DFT results

Compound & Space group & Functional & Electron effective mass [m_e] & expt. \\
\hline
AgAuO2 & P21/c & r2SCAN & 0.72 & - \\
AgSeO4 & C2/c & r2SCAN & 6.50 & - \\
orthorhombic MgN$_{14}$P$_{8}$ & Cmcm & r2SCAN & 0.67 & - \\
Li2PaCl6 & P42/mnm & r2SCAN & 16.00 & - \\
orthorhombic F$_{6}$PbRbRh & Imma & r2SCAN & 2.40 & - \\
triclinic C$_{12}$H$_{14}$I$_{2}$N$_{2}$O$_{8}$ & P-1 & r2SCAN+rVV10 & 3.80 & - \\
triclinic (C$_{6}$H$_{12}$N$_{10}$)Cl$_{2}$ & P-1 & r2SCAN+rVV10 & 1.90 & - \\
trigonal Cl$_{6}$InKNi & P312 & r2SCAN+U+rVV10 & 19.00 & - \\
cubic Br$_{2}$Cl$_{6}$Li$_{6}$Mg & Fm-3m & r2SCAN & 0.43 & - \\
orthorhombic Ca$_{2}$Cl$_{5}$Cs & Immm & r2SCAN+rVV10 & 0.78 & - \\
BCT-OZn & - & r2SCAN & 0.22 & OZn (P63mc): electron mass 0.29 m_e (single crystal, polaron mass, nearly isotropic, cyclotron resonance) \\
tetragonal AuRbTe$_{2}$ & P4/mbm & r2SCAN+rVV10 & 0.60 & - \\